Within DFT (r2SCAN), a sheet of 1T-SnSe2 in P-3m1 (1 layer) is found to have a hole mass (harmonic mean over directions) of 0.382 m_e.
Within r2SCAN+D3(BJ), a 2D form of HfSSe in P21/m (1 layer) is found to have a hole mass (harmonic mean over directions) of 0.227 m_e.
Within rVV10, SnGe2ZnO4 in Pmm2 is found to have a hole mass (harmonic mean over directions) of 0.922 m_e.
HfPtS4 in P2/m was studied in PBE+D3(BJ), where its hole mass (harmonic mean over directions) equals 0.575 m_e, its shear modulus (Hill average) equals 25.67 GPa, its Young's modulus (Hill average) equals 63.89 GPa and its Poisson's ratio (Hill average) equals 0.244.
Within SCAN, BiSb3Se4Te2 in Pm is found to have a hole mass (harmonic mean over directions) of 0.291 m_e.
Within RPBE, SnGeSi22 in P1 is found to have a hole mass (harmonic mean over directions) of 0.209 m_e and an energy of mixing from GeSi11 and SnSi11 in the Cm structure of 0.835 meV/atom.
A 2D form of hexagonal MoTe2 (1 layer) was studied in DFT-LDA, where its hole mass (harmonic mean over directions) equals 0.699 m_e.
Within PBE+D3(BJ), a sheet of HfZrSe4 in C2/m (1 layer) is found to have a hole mass (harmonic mean over directions) of 0.172 m_e.
Within DFT-LDA, a 2D form of ordered In0.5Ga0.5S in R3m (3 layers) is found to have a hole mass (harmonic mean over directions) of 2.731 m_e.
Ge3SnSi2N8 in Pm was studied in DFT (PBE), where its hole mass (harmonic mean over directions) equals 1.597 m_e and its energy of mixing from Ge3Si3N8 and Ge3Sn3N8 in the Pm structure equals 30.18 meV/atom.
Within DFT (PBE), Hf2ZrSnO8 in Immm is found to have a hole mass (harmonic mean over directions) of 1.924 m_e and an energy of mixing from HfSnO4 and HfZrO4 in the Cmmm structure of 15.76 meV/atom.
Within SCAN, In2GaAlP4 in Pm is found to have a hole mass (harmonic mean over directions) of 0.242 m_e.
Within PW91, AgBaF3 in Pm-3m (remark: doubtful: the gap is so narrow that the bands may be inverted) is found to have a hole mass (harmonic mean over directions) of 0.998 m_e.
A 2D form of ordered Sn0.5Ge0.5S2 in I41/a (3 layers) was studied in r2SCAN+D3(BJ) (remark: doubtful), where its hole mass (harmonic mean over directions) equals 0.844 m_e.
A 2D form of CdI2-type HfS2 (2 layers) was studied in rVV10, where its hole mass (harmonic mean over directions) equals 0.269 m_e.
Within rSCAN, MgZnAl4O8 in F-43m (remark: doubtful) is found to have a hole mass (harmonic mean over directions) of 1.134 m_e.
A 2D form of rhombohedral As (1 layer) was studied in rev-vdW-DF2, where its hole mass (harmonic mean over directions) equals 0.139 m_e.
YAl4N5 in Immm was studied in DFT (PBE), where its hole mass (harmonic mean over directions) equals 0.443 m_e.
A 2D form of ordered GeTe0.5Se0.5 in Pmc21 (4 layers) was studied in DFT-LDA (remark: doubtful: the gap is so narrow that the bands may be inverted), where its hole mass (harmonic mean over directions) equals 0.274 m_e.
MgCd3SnSiO8 in R3m was studied in DFT (PBEsol), where its hole mass (harmonic mean over directions) equals 1.305 m_e and its energy of mixing from Mg4SnSiO8 and Cd4SnSiO8 in the F-43m structure equals 21.75 meV/atom.
Within DFT (r2SCAN), LuScTa2O8 in Cm is found to have a hole mass (harmonic mean over directions) of 7.183 m_e and an energy of mixing from LuTaO4 and ScTaO4 in the C2/m structure of 8.215 meV/atom.
CdSiCl6 in R3 was studied in DFT-LDA (remark: doubtful), where its hole mass (harmonic mean over directions) equals 2.753 m_e.
HfTiSi6O16 in C2 was studied in DFT (PBEsol) (remark: doubtful), where its hole mass (harmonic mean over directions) equals 1.857 m_e.
A 2D form of ordered WS1.5Te0.5 in Pmc21 (2 layers) was studied in PBE+D3(BJ), where its hole mass (harmonic mean over directions) equals 1.669 m_e.